According to HSE06, La₂Pd₄Al₃Si (space group P4̄m2, No. 115) (+2.4% (100) biaxial strain) has a volume of 20 Å³ per atom.

At the HSE06 level, cesium sodium scandium chloride double perovskite (space group Fm3̄m, No. 225) (+1% (001) biaxial strain) shows a computed band gap of 5.6 eV.

According to HSE06+D3(BJ), C10H6Br2CuI4N2 (space group P-1) has a computed band gap of 2.5 eV.

At the PBEsol level, MgFeIr (space group Imma, No. 74) (AFM ↑↑↓↓) shows a mean distance to the nearest neighbour of 2.570 Å.

At the LDA level, VTa₂Si₂ (space group P4/mbm, No. 127) shows a density of states within about 0.2 eV of the Fermi level of 0.735 states/eV per atom.

According to PBEsol, Pb₅SnS₃Te₃ (space group P3m1, No. 156) ([0001] axis strained by +2.4%, remaining dimensions unchanged) has an energy relative to the unstrained cell of 3.315 meV/atom and a uniaxial stress, positive in tension of 1.601 GPa.

According to PBEsol, Cu4Hf2Te5S (space group Cm) has a volume of 23 Å³ per atom.

According to PBEsol, Zr₅N₄ (space group R3̄m, No. 166) (under 15 GPa) has a density of states within about 0.2 eV of the Fermi level of 0.453 states/eV per atom.

At the PBEsol level, Ir3Co (space group I4/mmm) (-1% uniaxial strain along [001]) shows a mean transverse strain of 0.322 %.

According to PBEsol, SrCuO2 (space group Cmcm) (+2.25% shear strain between [001] and [100]) has a density of states within about 0.2 eV of the Fermi level of 0.170 states/eV per atom, an energy relative to the unstrained cell of 0.775 meV/atom and a shear stress of 0.781 GPa.

At the mBJ level, chalcopyrite silver aluminium telluride (+3% biaxial (100) strain at constant perpendicular cell length) shows a hole mass (harmonic mean over directions) of 0.514 m_e.

According to PBEsol, InAl₄As₄Sb (space group I4̄m2, No. 119) has a hole mass (harmonic mean over directions) of 0.173 m_e.

At the HSE06+D3 level, selenium monosulfide (space group P1, No. 1) (under 1.5 GPa) shows a mean electron effective mass of 0.74 electron masses.

According to r2SCAN, Sc₂NbSb (space group P4/mmm, No. 123) has a volume of 21 Å³ per atom.

At the SCAN level, PtRuGeSi (space group Pm, No. 6) (remark: doubtful: it includes the strain energy of another functional's geometry) shows a formation energy of -0.6 eV per atom.

According to HSE06, Zr2IrCo (space group R-3m) has a volume of 17 Å³ per atom.

According to PBEsol, Mn₆B₂Si (space group Immm, No. 71) (-2.4% (100) biaxial strain) has a computed band gap of 0.0 eV.

According to PET-OMat-S (machine-learned potential), Co₃Pt₄Cu₅ (space group P3m1, No. 156) has a volume of 13 Å³ per atom.

At the rMS-RPBEl level, MgSn₂HgSe₄ (space group Imma, No. 74) (Imma site ordering, fraction of unlike pairs = 62%) (remark: doubtful: it includes the strain energy of another functional's geometry) shows a formation energy of -0.4 eV per atom.

According to PBEsol, copper germanium selenide (space group Cm, No. 8) has a density of states within about 0.4 eV of the Fermi level of 0.397 states/eV per atom, a shear modulus (Hill average) of 17.13 GPa, a Young's modulus (Hill average) of 47.45 GPa, a Poisson's ratio (Hill average) of 0.385, a longitudinal speed of sound in a polycrystal of 4.020 km/s and a transverse speed of sound in a polycrystal of 1.740 km/s. When Cu2GeSe3 (Imm2) is measured, the transverse speed of sound is 2.41 km/s (298 K, ultrasonic). When Cu2GeSe3 (high-temperature cubic, F-43m) is measured, the longitudinal speed of sound is 4.02 km/s (polycrystal, ultrasonic).

At the r2SCAN level, LiScRhPt (space group F-43m) (on the lattice of MgScRhPt) shows an elastic constant C44 of 46.89 GPa, a Poisson's ratio (Hill average) of 0.332, a longitudinal speed of sound in a polycrystal of 3.954 km/s, a transverse speed of sound in a polycrystal of 1.984 km/s and an elastic Debye temperature of 262.8 K.

At the HSE06+D3(BJ) level, SiH₃BrClF (space group Pnma, No. 62) (remark: doubtful: it includes the strain energy of another functional's geometry) shows a formation energy of -0.6 eV per atom.

According to HSE06+BSE, YAlO₂S (space group P4mm, No. 99) (-2.4% (001) biaxial strain) has a reflectance at 589 nm of 14.89 % and a refractive index at 589 nm of 2.257.

According to PBEsol, Co₆BSnPb (space group P4/nmm, No. 129) has a net magnetic moment of 0.2 μB per atom.

At the SCAN level, Au₂LiSb (space group P4/mmm, No. 123) (remark: doubtful: it includes the strain energy of another functional's geometry) shows a formation energy of -0.3 eV per atom.

At the PET-MAD-S 1.6 (machine-learned potential) level, Zr₅Pt₃ (space group P4̄m2, No. 115) shows a lowest optical phonon at the zone centre (negative if imaginary) of 58.28 cm⁻¹.

At the r2SCAN level, Fr₂NaLiSe₂ (space group P4̄m2, No. 115) ([100] axis strained by +3%, remaining dimensions unchanged) shows a computed band gap of 2.3 eV.

At the HSE06 level, Mg₂NiLi (space group Fm3̄m, No. 225) shows a bulk modulus of 55 GPa.

According to PBEsol, NiAuAgSn2 (space group P3m1) (on the lattice of PdAuAgSn2) has a mean distance to the nearest neighbour of 2.717 Å and a mean distance from the Ni site to its 11 nearest neighbours of 2.878 Å.

According to r2SCAN, a two-dimensional structure of HfZrTaS₆ (+1.2% equibiaxial in-plane strain) has a computed band gap of 0.0 eV.

According to rMS-RPBEl, PtAuPb2 (space group P-3m1) has a formation energy of -0.2 eV per atom.

At the HSE03 level, HfTiZr₄Si₄ (space group P4/m, No. 83) (+2% (001) biaxial strain) shows a volume of 18 Å³ per atom.